Simulation summary

- P-doped (11-23)[1-100] symmetric tilt GB in hcp Ru, solute on the most highly compressed Ru site, 0.83 nm² of boundary per solute atom: DFT-r2SCAN (remark: this method missed its lab check) E_seg vs. substitutional solute in bulk Ru (E_seg < 0: segregation favored) -0.29 eV